At the SOGGA11 level, Fe8Ni2In3Ga [Pm] shows a magnetic moment of 1.2 μB per atom.

According to r2SCAN, Fe5Pt5Pd2 (100) [C2/m] (6.0 Å slab) has a magnetic moment of 1.6 μB per atom.

At the PBEsol level, a (111) film of Y2FeGa6 (about 15 Å thick (on the ordered crystal's own axes), with Zn for the outermost Ga) shows a magnetic moment of 0.2 μB per atom.

At the MS-B86bl level, IrCo2Ni2Al5 [P4mm] shows a magnetic moment of 0.1 μB per atom.

At the BLYP level, Tl2ReCl6 [Fm-3m] (remark: not the ground state) shows a magnetic moment of 0.3 μB per atom.

According to r2SCAN, Mn5CoNi4 [P4/m] has a magnetic moment of 2.4 μB per atom.

At the LDA level, KV2Br2Cl4 [C2] shows a magnetic moment of 0.6 μB per atom.

At the mBEEF level, the (110) surface of HfNbMn2 [Fm-3m] (8.7 Å film) shows a magnetic moment of 0.6 μB per atom.

At the PBEsol level, MnFeAl (100) [P4/nmm] (7.0 Å slab) shows a magnetic moment of 1.2 μB per atom.

At the HSE12s level, Nb2Co3Cu (010) [Ama2] (12.3 Å slab) shows a magnetic moment of 1.1 μB per atom.

At the LDA level, a two-dimensional (2D) nanosheet of vanadium(III) chloride [P-31m] (layer count 2) shows a magnetic moment of 0.5 μB per atom.

According to r2SCAN, a (010) slab of potassium tetrafluoromanganate(III) [P21/c] (7.7 Å slab) has a magnetic moment of 0.7 μB per atom.

According to r2SCAN+rVV10, FeCo5Ni2 (100) [I4/mmm] (5.2 Å slab) has a magnetic moment of 1.8 μB per atom.

At the PBEsol level, gamma′-Ni3Al [Pm-3m] shows a magnetic moment of 0.2 μB per atom. Measurements on it find a saturation moment per atom of 0.0575 μB (L12).

At the r2SCAN level, Fe2NiB [Pnma] shows a magnetic moment of 1.2 μB per atom.

At the HSE06 level, the (11-20) surface of FeCo2Ni [R3m] (4.9 Å film) (remark: doubtful: the run may have ended in a false, metastable or unconverged electronic or spin state) shows a magnetic moment of 2.0 μB per atom.